formula	space group	case	theory	remark	highest Γ-point phonon frequency [cm^-1]
ordered Sr0.5Ca0.5O	P4/mmm, #123	on the lattice of CaCdO2	LDA	without LO-TO splitting	486